{"formula": "Na2Si2O5 (sodium disilicate)", "sg": "I-4, No. 82", "xc": "HSE", "theoretical lowest direct bandgap [eV]": 5.49}
{"formula": "Cs2ScInF6", "sg": "Fm-3m", "xc": "r²SCAN", "V/N [Å³ per atom]": 20}
{"formula": "CuNi2Se6", "sg": "P21/c", "xc": "r²SCAN", "incompressibility [GPa]": 76}
{"formula": "YFeWO6", "sg": "Pna21", "xc": "r2SCAN+U", "magnetization M [Bohr magnetons per atom]": 0.0}
{"formula": "beta-Zr2N2S", "xc": "the study of doping limits (r2SCAN, against HSE06's band edges)", "p-type pinning energy relative to the VBM [eV]": 0.10, "EC − EF at the n-type doping limit [eV]": -1.38}
{"formula": "Pd5Hg", "sg": "C2/m, No. 12", "xc": "DFT-LDA", "crystallographic density Dx [g/cm³]": 13.61, "energy relative to the most stable decomposition products [meV/atom]": 34, "electronic DOS g(EF) [per eV per atom]": 1.50}
{"formula": "Pd5Bi2", "sg": "C2/m, No. 12", "xc": "r²SCAN", "V/N [Å³ per atom]": 18}
{"formula": "Nb3Ge (niobium-germanium)", "sg": "P1, No. 1", "xc": "r²SCAN", "elastic shear modulus [GPa]": 60, "Young's modulus [GPa]": 162}
{"formula": "In2P3N7", "sg": "C2, No. 5", "xc": "r²SCAN", "magnetization M [Bohr magnetons per atom]": 0.0}
{"formula": "Bi3Sb2I5F10", "sg": "P-1, No. 2", "xc": "r2SCAN+D4", "V/N [Å³ per atom]": 23}
{"formula": "PbCd14Te16", "sg": "P-42m, No. 111", "xc": "r2SCAN+rVV10", "crystallographic density Dx [g/cm³]": 5.85, "energy relative to the most stable decomposition products [meV/atom]": 38, "energy of cohesion [eV per atom]": 2.45}
{"formula": "CaScAlSiO6", "sg": "P21/c", "xc": "HSE", "theoretical lowest direct bandgap [eV]": 7.03}
{"formula": "Hf3C2S2", "sg": "R-3m, No. 166", "xc": "r²SCAN", "crystallographic density Dx [g/cm³]": 9.08, "energy relative to the most stable decomposition products [meV/atom]": 95, "energy of cohesion [eV per atom]": 7.05, "electronic DOS g(EF) [per eV per atom]": 0.15}
{"formula": "LiRh6In5", "sg": "Immm, No. 71", "xc": "r²SCAN", "ΔHf [eV per atom]": -0.5}
{"formula": "Ti5CuAl4", "sg": "P4/m, No. 83", "case": "(001) surface plane", "xc": "r²SCAN", "surface energy σ [J m⁻²]": 2.2}
{"formula": "Be3SeS2", "sg": "Pmc21", "xc": "HSE", "theoretical lowest direct bandgap [eV]": 4.05, "theoretical electronic band gap Eg with SOC included [eV]": 3.78, "crystallographic density Dx [g/cm³]": 3.10, "energy relative to the most stable decomposition products [meV/atom]": 23}
{"formula": "NbNi6Al", "sg": "Pm-3m, No. 221", "case": "(100) surface plane, no spin", "xc": "r²SCAN", "surface energy σ [J m⁻²]": 2.6}
{"formula": "Li4CaMg2Si2N6", "sg": "P-1", "xc": "HSEsol", "theoretical bandgap energy [eV]": 4.2}
{"formula": "magnesiocoulsonite (MgV2O4)", "case": "(311) surface plane", "xc": "PET-MAD", "MLIP molecular adsorption energy of H2 (MLIP-relaxed structures) [eV]": -0.33}
{"formula": "K2CuP", "sg": "Cmcm, No. 63", "xc": "r2SCAN+rVV10", "elastic shear modulus [GPa]": 13, "Young's modulus [GPa]": 34}
{"formula": "Ba3(CN2)2", "sg": "P-3m1, No. 164", "xc": "r2SCAN+rVV10", "ΔHf [eV per atom]": -0.8}
{"formula": "NbNiP", "sg": "Pnma, No. 62", "xc": "r²SCAN", "V/N [Å³ per atom]": 13}
{"formula": "GeMo2O6", "sg": "P42/mnm", "case": "(101) surface", "xc": "r²SCAN", "surface energy σ [J m⁻²]": 1.6}
{"formula": "SnP2O7 (tin(IV) pyrophosphate)", "sg": "P6_3/m, No. 176", "xc": "r2SCAN+rVV10", "magnetization M [Bohr magnetons per atom]": 0.0}
{"formula": "NaCaLa4Pt6As6", "sg": "R-3, No. 148", "case": "neutral vacancy on the La sublattice (V_{La}), La-rich", "xc": "GGA-PBEsol", "E_f [eV]": 5.4}
{"formula": "PtGa", "sg": "P4/mmm, No. 123", "xc": "r²SCAN", "magnetization M [Bohr magnetons per atom]": 0.0}
{"formula": "Ta5Sn2C4", "sg": "P-3m1", "xc": "r²SCAN", "incompressibility [GPa]": 83}
{"formula": "MgMnHfO4", "sg": "P4_122, No. 91", "xc": "r2SCAN+U", "incompressibility [GPa]": 146}
{"formula": "PbTi2O6", "sg": "C2/m, No. 12", "case": "neutral vacancy on the O sublattice (V_{O}), O-rich", "xc": "r2SCAN+U", "E_f [eV]": 1.5}
{"formula": "Sc6TaTe7I7", "sg": "P3", "xc": "r2SCAN+D4", "crystallographic density Dx [g/cm³]": 5.32, "energy relative to the most stable decomposition products [meV/atom]": 66}
{"formula": "LiZnAsO4", "sg": "Pnma, No. 62", "xc": "HSE", "theoretical bandgap energy [eV]": 4.8}
{"formula": "B2SO6", "sg": "R32, No. 155", "case": "(11-23) surface plane", "xc": "r2SCAN+rVV10", "surface energy σ [J m⁻²]": 0.1}